First-principles data

juangodoyite Na2CuC2O6 in P2_1/c, No. 14, transition: Curie by HSE06 fit to orders => Curie-Weiss temperature by the fit to orders in HSE06 7 K
GdBO3 in C2/c, transition: Néel by HSE06 fit to orders => Curie-Weiss temperature by the fit to orders in HSE06 -5 K